First-principles data

Calculations on a sheet of Sb2Se2Te with PBEsol yield a harmonic mean of the directional hole effective masses of 0.453 m0.

With PBEsol+U, we obtain for TiHfSe4 (P21/m) (remark: doubtful) a harmonic mean of the directional hole effective masses of 0.609 m0.

Calculations on TiZrHf2O8 (P-4m2) with PBE (remark: doubtful: the differences between the cells may be largely numerical noise or rounding) yield a harmonic mean of the directional hole effective masses of 1.222 m0.

With PBE, we obtain for LaYSc2O6 (Pm) (remark: doubtful) a harmonic mean of the directional hole effective masses of 2.353 m0.

Calculations on ZnSn2MgO4 (P4/nmm) (at 1 GPa) with LDA yield a harmonic mean of the directional hole effective masses of 0.668 m0.

With PBEsol, we obtain for Ge3SSeTe (P3m1) (remark: doubtful) a harmonic mean of the directional hole effective masses of 0.128 m0.

With PBEsol, we obtain for AlGaInP3 (Imm2) a harmonic mean of the directional hole effective masses of 0.231 m0, a shear modulus (VRH average) of 42.11 GPa, a Young's modulus E in the Hill approximation of 107.2 GPa, a Poisson's ratio (Voigt–Reuss–Hill average) of 0.273 and an empirical Vickers hardness estimate of 6.358 GPa.

Calculations on ZrHfO3Te (Pmm2) with PBEsol (remark: doubtful) yield a harmonic mean of the directional hole effective masses of 2.013 m0.

Calculations on ScCuCs2Cl6 (P-3m1) (-1.5% biaxial strain in the (11-20) plane) with PBEsol (remark: doubtful) yield a harmonic mean of the directional hole effective masses of 5.130 m0.

With r2SCAN, we obtain for NaCl-type RbBr (+1.5% biaxial strain in the (110) plane) a harmonic mean of the directional hole effective masses of 1.713 m0.

Calculations on Ca2AsF (P-3m1) with r2SCAN yield a harmonic mean of the directional hole effective masses of 0.352 m0.

Calculations on GaBN2 (P3m1) with AM05 yield a harmonic mean of the directional hole effective masses of 0.700 m0.

With PBE, we obtain for TaAgRb2S4 (Fddd) (on the lattice of Cs2AgTaS4) a harmonic mean of the directional hole effective masses of 1.851 m0.

With PBEsol, we obtain for CsGeClI2 (P4/mmm) (remark: doubtful: the gap is so narrow that the bands may be inverted) a harmonic mean of the directional hole effective masses of 0.030 m0.

Calculations on Ti2SrBaO6 (I4mm) (+3.6% shear strain between [100] and [001]) with PBEsol (remark: doubtful: the cells may differ in a second way, such as a distortion that only some of them made, so their differences needn't come from the stated change) yield a harmonic mean of the directional hole effective masses of 1.210 m0, a strain energy of 4.945 meV per atom and a shear stress of 3.850 GPa.

Calculations on SnSi7C8 (Pm) with TPSS yield a harmonic mean of the directional hole effective masses of 0.661 m0.